Simulation summary

- Y<sub>20</sub>Sn<sub>12</sub>C (#10): r²SCAN formation energy -0.87 eV per atom